DFT results

Cs₂PdBi₂ in Cmcm, No. 63, (1 3 0) surface, outermost layer Cs, subsurface half a layer of Bi and Cs, from the bulk band edges by HSE06 hybrid DFT → ionization energy 2.86 eV
Ge-fresnoite (Ba₂TiGe₂O₈) in P4bm, No. 100, (1 1 0) surface, outermost layer half a layer of O, subsurface Ba, from the bulk band edges by HSE06 hybrid DFT → ionization energy 7.01 eV
Sn₂(BF₄)F₃ in Pnma, No. 62, (0 0 1) surface, outermost layer Sn, subsurface F, from the bulk band edges by HSE06 hybrid DFT → ionization energy 7.18 eV
La₂Si₃O₉ in C2/m, No. 12, (1 0 0) surface, outermost layer O, subsurface LaO, from the bulk band edges by HSE06 hybrid DFT → ionization energy 7.12 eV
PdP₂ in C2/c, No. 15, (1 0 0) surface, outermost layer P, subsurface Pd, from the bulk band edges by r2SCAN meta-GGA → ionization energy 5.37 eV
double perovskite Ba₂CaIrO₆, (1 0 0) surface, outermost layer CaIrO₄, subsurface O, from the bulk band edges by r2SCAN meta-GGA → ionization energy 4.62 eV
Cu₂MgV₂O₈ in P2₁/c, No. 14, (0 0 1) surface, outermost layer O, subsurface Mg, from the bulk band edges by HSE06 hybrid DFT → ionization energy 7.71 eV
Sr₂MgMoO₆ in I4/m, No. 87, (0 0 1) surface, outermost layer Sr₂O₂, subsurface MgMoO₄, from the bulk band edges by HSE06 hybrid DFT → ionization energy 5.42 eV
CaCo₂F₆ in P3̄1m, No. 162, (101̄0) surface, outermost layer half a layer of CaF₂, subsurface CoF₂, from the bulk band edges by r²SCAN+U → ionization energy 6.24 eV
TiSn₄O₁₀ in P1̄, No. 2, (0 1 2) surface, outermost layer 5 O, subsurface Ti₂Sn₃, from the bulk band edges by HSE06 hybrid DFT → ionization energy 8.91 eV
Ba₈Sb₄H₂O in I4/mmm, No. 139, (0 0 1) surface, outermost layer Ba, subsurface Sb, from the bulk band edges by HSE06 hybrid DFT → ionization energy 3.63 eV
AgMg₂InS₄ in I4̄2m, No. 121, (1 0 1) surface, outermost layer half a layer of Ag, subsurface S, from the bulk band edges by HSE06 hybrid DFT → ionization energy 6.71 eV
LaBO3 in Pnma, (001) surface, ending in O over La, from the bulk band edges by HSE06 hybrid DFT → ionization energy 6.11 eV
Be₂PN₃ in Cmc2₁, No. 36, (1 0 0) surface, outermost layer Be, subsurface N, from the bulk band edges by HSE06 hybrid DFT → ionization energy 7.28 eV
Ni2Ge(BO3)2 in R-3, (0001) surface, ending in half a plane of Ge over BO3, from the bulk band edges by HSE06 hybrid DFT → ionization energy 6.11 eV
C4H16I4N2O2Pb in P21/c, (010) surface, ending in H over HI, from the bulk band edges by r²SCAN+rVV10 → ionization energy 5.66 eV